{"formula": "monoclinic C₆H₁₄N₄", "sg": "C2/c, monoclinic", "xc": "r2SCAN+rVV10 shifted to the HSE06 gap", "direct absorption onset at α = 1 μm⁻¹ [eV]": 4.29, "computed absorption onset relative to the band gap [eV]": 0.07, "direct absorption onset at α = 10 μm⁻¹ [eV]": 4.30, "direct optical absorption coefficient α at λ = 589 nm [per μm]": 0.00, "η_max of an ideal 0.5 μm thick solar cell (direct transitions only) [%]": 0.0}
{"formula": "orthorhombic FrAuO₂", "sg": "Cmcm, orthorhombic", "xc": "r2SCAN+rVV10 shifted to the HSE06 gap", "direct absorption onset at α = 1 μm⁻¹ [eV]": 3.90, "computed absorption onset relative to the band gap [eV]": 0.62, "direct absorption onset at α = 10 μm⁻¹ [eV]": 4.57, "direct optical absorption coefficient α at λ = 589 nm [per μm]": 0.00, "η_max of an ideal 0.5 μm thick solar cell (direct transitions only) [%]": 0.3}
{"formula": "tetragonal CsPb₂F₅", "sg": "I4/mmm, tetragonal", "xc": "r2SCAN+rVV10 shifted to the HSE06 gap", "direct absorption onset at α = 1 μm⁻¹ [eV]": 4.77, "computed absorption onset relative to the band gap [eV]": 0.00, "direct absorption onset at α = 10 μm⁻¹ [eV]": 5.12, "direct optical absorption coefficient α at λ = 589 nm [per μm]": 0.00, "η_max of an ideal 0.5 μm thick solar cell (direct transitions only) [%]": 0.0}
{"formula": "inverse spinel Mg₂TiO₄", "sg": "Imma, orthorhombic", "xc": "r2SCAN shifted to the HSE06 gap", "direct absorption onset at α = 1 μm⁻¹ [eV]": 4.43, "computed absorption onset relative to the band gap [eV]": 0.07, "direct absorption onset at α = 10 μm⁻¹ [eV]": 5.28, "direct optical absorption coefficient α at λ = 589 nm [per μm]": 0.00, "η_max of an ideal 0.5 μm thick solar cell (direct transitions only) [%]": 0.0}
{"formula": "C2H8CdN4O8Re2S2", "sg": "P-1", "xc": "r2SCAN+rVV10 shifted to the HSE06 gap", "direct absorption onset at α = 1 μm⁻¹ [eV]": 4.21, "computed absorption onset relative to the band gap [eV]": 0.18, "direct absorption onset at α = 10 μm⁻¹ [eV]": 5.01, "direct optical absorption coefficient α at λ = 589 nm [per μm]": 0.00, "η_max of an ideal 0.5 μm thick solar cell (direct transitions only) [%]": 0.0}
{"formula": "orthorhombic C₂H₃ClOS", "sg": "Pnma, orthorhombic", "xc": "r2SCAN+rVV10 shifted to the HSE06 gap", "direct absorption onset at α = 1 μm⁻¹ [eV]": 5.10, "computed absorption onset relative to the band gap [eV]": 0.01, "direct absorption onset at α = 10 μm⁻¹ [eV]": 5.12, "direct optical absorption coefficient α at λ = 589 nm [per μm]": 0.00, "η_max of an ideal 0.5 μm thick solar cell (direct transitions only) [%]": 0.0}
{"formula": "BaPb3Cl8", "sg": "I4/mmm", "xc": "r2SCAN shifted to the HSE06 gap+SOC", "direct absorption onset at α = 1 μm⁻¹ [eV]": 4.40, "computed absorption onset relative to the band gap [eV]": 0.60, "direct absorption onset at α = 10 μm⁻¹ [eV]": 4.58, "direct optical absorption coefficient α at λ = 589 nm [per μm]": 0.00, "η_max of an ideal 0.5 μm thick solar cell (direct transitions only) [%]": 0.0}
{"formula": "monoclinic Ga₂ZrF₆", "sg": "C2/m, monoclinic", "xc": "r2SCAN+rVV10 shifted to the HSE06 gap", "direct absorption onset at α = 1 μm⁻¹ [eV]": 3.09, "computed absorption onset relative to the band gap [eV]": 0.36, "direct absorption onset at α = 10 μm⁻¹ [eV]": 3.47, "direct optical absorption coefficient α at λ = 589 nm [per μm]": 0.00, "η_max of an ideal 0.5 μm thick solar cell (direct transitions only) [%]": 3.0}
{"formula": "triclinic C₁₅H₁₉BBr₂Fe", "sg": "P1̄, triclinic", "xc": "r2SCAN+rVV10 shifted to the HSE06 gap", "direct absorption onset at α = 1 μm⁻¹ [eV]": 3.61, "computed absorption onset relative to the band gap [eV]": 0.06, "direct absorption onset at α = 10 μm⁻¹ [eV]": 3.72, "direct optical absorption coefficient α at λ = 589 nm [per μm]": 0.00, "η_max of an ideal 0.5 μm thick solar cell (direct transitions only) [%]": 0.9}
{"formula": "monoclinic CsRb₂EuF₆", "sg": "C2/m, monoclinic", "xc": "r2SCAN shifted to the HSE06 gap", "direct absorption onset at α = 1 μm⁻¹ [eV]": 7.13, "computed absorption onset relative to the band gap [eV]": 1.91, "direct absorption onset at α = 10 μm⁻¹ [eV]": 8.16, "direct optical absorption coefficient α at λ = 589 nm [per μm]": 0.00, "η_max of an ideal 0.5 μm thick solar cell (direct transitions only) [%]": 0.0}
{"formula": "C2H4K2N2O5", "sg": "P21/c", "xc": "r2SCAN+rVV10 shifted to the HSE06 gap", "direct absorption onset at α = 1 μm⁻¹ [eV]": 4.52, "computed absorption onset relative to the band gap [eV]": 0.02, "direct absorption onset at α = 10 μm⁻¹ [eV]": 4.54, "direct optical absorption coefficient α at λ = 589 nm [per μm]": 0.00, "η_max of an ideal 0.5 μm thick solar cell (direct transitions only) [%]": 0.0}
{"formula": "triclinic MgHg₂Cl₆", "sg": "P1̄, triclinic", "xc": "r2SCAN+rVV10 shifted to the HSE06 gap", "direct absorption onset at α = 1 μm⁻¹ [eV]": 4.20, "computed absorption onset relative to the band gap [eV]": 0.41, "direct absorption onset at α = 10 μm⁻¹ [eV]": 4.74, "direct optical absorption coefficient α at λ = 589 nm [per μm]": 0.00, "η_max of an ideal 0.5 μm thick solar cell (direct transitions only) [%]": 0.0}
{"formula": "tetragonal CeMn(AsO₄)₂", "sg": "I4̄m2, tetragonal", "xc": "r2SCAN+U shifted to the HSE06 gap", "direct absorption onset at α = 1 μm⁻¹ [eV]": 2.77, "computed absorption onset relative to the band gap [eV]": 0.03, "direct absorption onset at α = 10 μm⁻¹ [eV]": 3.20, "direct optical absorption coefficient α at λ = 589 nm [per μm]": 0.00, "η_max of an ideal 0.5 μm thick solar cell (direct transitions only) [%]": 7.3}
{"formula": "monoclinic (NH₄)₂VOF₄·H₂O", "sg": "P2₁/c, monoclinic", "xc": "r2SCAN+U+rVV10 shifted to the HSE06 gap", "direct absorption onset at α = 1 μm⁻¹ [eV]": 7.03, "computed absorption onset relative to the band gap [eV]": 2.57, "direct absorption onset at α = 10 μm⁻¹ [eV]": 7.10, "direct optical absorption coefficient α at λ = 589 nm [per μm]": 0.00, "η_max of an ideal 0.5 μm thick solar cell (direct transitions only) [%]": 0.0}
{"formula": "orthorhombic BaSrYBiO₆", "sg": "P222, orthorhombic", "xc": "r2SCAN shifted to the HSE06 gap", "direct absorption onset at α = 1 μm⁻¹ [eV]": 4.12, "computed absorption onset relative to the band gap [eV]": 0.40, "direct absorption onset at α = 10 μm⁻¹ [eV]": 4.50, "direct optical absorption coefficient α at λ = 589 nm [per μm]": 0.00, "η_max of an ideal 0.5 μm thick solar cell (direct transitions only) [%]": 0.0}
{"formula": "monoclinic BaSiSe₃", "sg": "C2/m, monoclinic", "xc": "r2SCAN+rVV10 shifted to the HSE06 gap", "direct absorption onset at α = 1 μm⁻¹ [eV]": 3.29, "computed absorption onset relative to the band gap [eV]": 0.31, "direct absorption onset at α = 10 μm⁻¹ [eV]": 3.59, "direct optical absorption coefficient α at λ = 589 nm [per μm]": 0.00, "η_max of an ideal 0.5 μm thick solar cell (direct transitions only) [%]": 2.3}
{"formula": "orthorhombic CaSbF₅", "sg": "Pbcm, orthorhombic", "xc": "r2SCAN shifted to the HSE06 gap", "direct absorption onset at α = 1 μm⁻¹ [eV]": 6.29, "computed absorption onset relative to the band gap [eV]": 0.14, "direct absorption onset at α = 10 μm⁻¹ [eV]": 6.49, "direct optical absorption coefficient α at λ = 589 nm [per μm]": 0.00, "η_max of an ideal 0.5 μm thick solar cell (direct transitions only) [%]": 0.0}
{"formula": "LiNb13O33", "sg": "C2/m", "xc": "r2SCAN shifted to the HSE06 gap", "direct absorption onset at α = 1 μm⁻¹ [eV]": 4.26, "computed absorption onset relative to the band gap [eV]": 1.07, "direct absorption onset at α = 10 μm⁻¹ [eV]": 4.50, "direct optical absorption coefficient α at λ = 589 nm [per μm]": 0.00, "η_max of an ideal 0.5 μm thick solar cell (direct transitions only) [%]": 0.0}
{"formula": "hexagonal LaHS", "sg": "P6₃/mmc, hexagonal", "xc": "r2SCAN shifted to the HSE06 gap", "direct absorption onset at α = 1 μm⁻¹ [eV]": 3.59, "computed absorption onset relative to the band gap [eV]": 0.45, "direct absorption onset at α = 10 μm⁻¹ [eV]": 3.90, "direct optical absorption coefficient α at λ = 589 nm [per μm]": 0.00, "η_max of an ideal 0.5 μm thick solar cell (direct transitions only) [%]": 0.9}
{"formula": "tetragonal Na₂UTaO₆", "sg": "P4mm, tetragonal", "xc": "r2SCAN+U shifted to the HSE06 gap", "direct absorption onset at α = 1 μm⁻¹ [eV]": 5.05, "computed absorption onset relative to the band gap [eV]": 1.25, "direct absorption onset at α = 10 μm⁻¹ [eV]": 5.16, "direct optical absorption coefficient α at λ = 589 nm [per μm]": 0.00, "η_max of an ideal 0.5 μm thick solar cell (direct transitions only) [%]": 0.0}
{"formula": "monoclinic CrO₂F₂", "sg": "P2₁/c, monoclinic", "xc": "r2SCAN+rVV10 shifted to the HSE06 gap", "direct absorption onset at α = 1 μm⁻¹ [eV]": 4.25, "computed absorption onset relative to the band gap [eV]": 0.03, "direct absorption onset at α = 10 μm⁻¹ [eV]": 4.40, "direct optical absorption coefficient α at λ = 589 nm [per μm]": 0.00, "η_max of an ideal 0.5 μm thick solar cell (direct transitions only) [%]": 0.0}
{"formula": "trigonal GdHICl", "sg": "P3̄m1, trigonal", "xc": "r2SCAN+rVV10 shifted to the HSE06 gap", "direct absorption onset at α = 1 μm⁻¹ [eV]": 4.33, "computed absorption onset relative to the band gap [eV]": 0.04, "direct absorption onset at α = 10 μm⁻¹ [eV]": 4.93, "direct optical absorption coefficient α at λ = 589 nm [per μm]": 0.00, "η_max of an ideal 0.5 μm thick solar cell (direct transitions only) [%]": 0.0}
{"formula": "NaPbBrF2", "sg": "P4mm", "xc": "r2SCAN shifted to the HSE06 gap", "direct absorption onset at α = 1 μm⁻¹ [eV]": 4.89, "computed absorption onset relative to the band gap [eV]": 0.52, "direct absorption onset at α = 10 μm⁻¹ [eV]": 5.31, "direct optical absorption coefficient α at λ = 589 nm [per μm]": 0.00, "η_max of an ideal 0.5 μm thick solar cell (direct transitions only) [%]": 0.0}
{"formula": "C8H18N2NiP2S2", "sg": "P21/c", "xc": "r2SCAN+rVV10 shifted to the HSE06 gap", "direct absorption onset at α = 1 μm⁻¹ [eV]": 4.14, "computed absorption onset relative to the band gap [eV]": 0.10, "direct absorption onset at α = 10 μm⁻¹ [eV]": 4.77, "direct optical absorption coefficient α at λ = 589 nm [per μm]": 0.00, "η_max of an ideal 0.5 μm thick solar cell (direct transitions only) [%]": 0.0}